Simulation summary

Task: estimate the r2SCAN+rVV10//rev-vdW-DF2 result for the reaction N2H4* → NH2NH* + H* on Rh(111) precovered with 3.0 CH2CHCH2 per nm² (1.01 nm² cell) (remark: the same calculation in rev-vdW-DF2 missed its lab check on clean surfaces' barriers; the slab's lower magnetic state isn't used).
Answer: activation barrier from the adsorbed reactant 0.66 eV, reverse activation barrier from the separately adsorbed products 1.25 eV and energy of the transition state less that on the clean surface, both relative to the gas 0.34 eV

Q: What does r2SCAN+rVV10 give for wurtzite AlN doped with In (16.7% of all cation sites), with the dopants restricted to alternating c-planes (no applied stress, Al<sub>40</sub>In<sub>8</sub>N<sub>48</sub> supercell, polarization reversed uniformly by way of the layered hexagonal phase) (remark: this method missed its lab check; real films switch at far lower fields)?
A: The intrinsic coercive field from the path's steepest slope (forward) is 38.3 MV/cm and the intrinsic coercive field from the path's steepest slope (backward) is 38.3 MV/cm.

Task: estimate the PBEsol result for the band of the Si-H stretch of SiH bonded to Si (one mode per cell) at the reacting site after the step SiH3* → SiH* + H2(g) (at two bonded surface atoms (Si-SiH3 and Si-H)) on otherwise hydrogen-covered silicon (110) face (A<sub>cell</sub> = 1.3 nm²) (remark: the product may have lower forms).
Answer: mean length of the stretching bonds 1.543 Å

Q: What does r2SCAN ΔSCF give for ruthenium in an interstitial position (Ru<sub>i</sub>) in m-hafnium oxide (charge 0, atom: O with 1 Ru at 2.08 Å and 3 Hf at 2.08 to 2.21 Å, 2.1 Å from the defect) (remark: such values missed their lab check)?
A: The core-level O 1s binding-energy shift (relative to the same site in the perfect crystal) is 0.45 eV, the core-level O 1s binding-energy shift (relative to the mean over O's sites in the perfect crystal) is 0.21 eV, the initial-state part of the O 1s shift (relative to the same site in the perfect crystal) is 0.66 eV and the final-state (screening) part of the O 1s shift (relative to the same site in the perfect crystal) is -0.21 eV.